[r2SCAN+rVV10] orthorhombic GeS (space group Pnma), sheet, 1 layer: hole mass (harmonic mean over directions) = 0.316 m_e
[DFT-PBE] GaIn3Mg2O8 (space group R-3m): hole mass (harmonic mean over directions) = 1.414 m_e, energy of mixing from MgGa2O4 and MgIn2O4 in the Fd-3m structure = 22.56 meV/atom
[DFT-r2SCAN] Ta2ScLuO8 (space group Cm): hole mass (harmonic mean over directions) = 7.183 m_e, energy of mixing from LuTaO4 and ScTaO4 in the C2/m structure = 8.215 meV/atom
[DFT-r2SCAN] Sc4AlN5 (space group C2/m): hole mass (harmonic mean over directions) = 0.404 m_e
[DFT (LDA)] CdZnSe2O6 (space group P21/c) (remark: doubtful): hole mass (harmonic mean over directions) = 1.568 m_e
[DFT-PBEsol] AlSc3O6 (space group R3) (remark: doubtful): hole mass (harmonic mean over directions) = 1.343 m_e
[DFT-PBE] InScO3 (space group R3c): hole mass (harmonic mean over directions) = 1.821 m_e, shear modulus (Hill average) = 68.12 GPa, Young's modulus (Hill average) = 179.2 GPa, elastic constant C11 = 274.7 GPa, elastic constant C12 = 138.2 GPa, elastic constant C13 = 106.1 GPa
[r2SCAN+rVV10] Ni2LuYSb2 (space group P-4m2): hole mass (harmonic mean over directions) = 0.222 m_e, energy of mixing from LuNiSb and YNiSb in the F-43m structure = 3.52 meV/atom
[DFT-PBE] Ba4Zr2HfPbO12 (space group I4/mmm) (remark: doubtful): hole mass (harmonic mean over directions) = 1.846 m_e
[LDA (VWN)] Sc3AlIn2N6 (space group C2/m) (remark: doubtful): hole mass (harmonic mean over directions) = 0.685 m_e
[DFT-PBEsol] HfGeSi2O8 (space group Pmmm): hole mass (harmonic mean over directions) = 1.742 m_e
[rVV10] GaInSSe (space group P63mc): hole mass (harmonic mean over directions) = 0.191 m_e
[PW91] CdCaSi2O6 (space group C2/c): hole mass (harmonic mean over directions) = 2.322 m_e
[r2SCAN+D3(BJ)] Mo4Se5S3 (space group Cm): hole mass (harmonic mean over directions) = 0.851 m_e
[revPBE+D3(BJ)] Bi2Ca12PSb3O3 (space group Fmm2): hole mass (harmonic mean over directions) = 0.251 m_e, energy of mixing from Ca4BiSbO and Ca4PSbO in the I4mm structure = 5.406 meV/atom
[DFT (LDA)] HgPbSe2 (space group R3m): hole mass (harmonic mean over directions) = 0.627 m_e, shear modulus (Hill average) = 8.75 GPa, Young's modulus (Hill average) = 23.73 GPa, elastic constant C11 = 48.75 GPa, elastic constant C12 = 24.84 GPa
[DFT-PBEsol] HgGeSe2 (space group Pmn21): hole mass (harmonic mean over directions) = 0.269 m_e
[PBE+D3(BJ)] GaInSe2 (space group R3m): hole mass (harmonic mean over directions) = 0.117 m_e
[LAK] Bi3SbSn4O14 (space group R-3m): hole mass (harmonic mean over directions) = 3.903 m_e
[rev-vdW-DF2] CrOCl (space group Pmmn), atomically thin sheet, 1L: hole mass (harmonic mean over directions) = 0.633 m_e, largest spin moment on one atom = 2.831 μB
[DFT-r2SCAN] MoSeTe (space group R3m): hole mass (harmonic mean over directions) = 0.998 m_e
[GLLB-SC] SnGe2Se2Te (space group P3m1) (remark: doubtful): hole mass (harmonic mean over directions) = 0.163 m_e
[DFT (LDA)] α-PtO2 (space group P-3m1), atomically thin sheet, 1L (remark: doubtful): hole mass (harmonic mean over directions) = 2.773 m_e
[DFT-r2SCAN] Sn2Pt3PdTi4Si2 (space group Cmm2): hole mass (harmonic mean over directions) = 0.752 m_e, energy of mixing from Ti4PdPt3Sn4 and Ti4PdPt3Si4 in the P-43m structure = 25.00 meV/atom
[revPBE] Na6AsPSe8 (space group P-4): hole mass (harmonic mean over directions) = 0.911 m_e, energy of mixing from Na3AsSe4 and Na3PSe4 in the P-421c structure = 0.243 meV/atom
[DFT (LDA)] Zn5CdW2N8 (space group P1): hole mass (harmonic mean over directions) = 1.416 m_e
[PBE+D3(BJ)+U] ZnSn3O4 (space group I4mm): hole mass (harmonic mean over directions) = 1.090 m_e
[PBE+D3] AlAgCl4 (space group C2/m), atomically thin sheet, N = 2 layers: hole mass (harmonic mean over directions) = 2.254 m_e
[DFT-PBEsol] GaAlS3 (space group R3c): hole mass (harmonic mean over directions) = 0.599 m_e, shear modulus (Hill average) = 45.90 GPa, Young's modulus (Hill average) = 119.6 GPa, elastic constant C11 = 173.5 GPa, elastic constant C12 = 78.48 GPa, elastic constant C13 = 59.35 GPa
[DFT (LDA)] PtCs2ClF5 (space group I4mm): hole mass (harmonic mean over directions) = 2.324 m_e
[DFT-PBEsol] LaSi2NbO8 (space group I-4m2) (remark: doubtful): hole mass (harmonic mean over directions) = 1.262 m_e
[DFT-PBEsol] Zr2HgCdS6 (space group R32): hole mass (harmonic mean over directions) = 0.852 m_e, shear modulus (Hill average) = 26.12 GPa, Young's modulus (Hill average) = 71.29 GPa, highest zone-centre vibration of the computed cell = 389.3 cm⁻¹, Poisson's ratio (Hill average) = 0.364, longitudinal speed of sound in a polycrystal = 4.862 km/s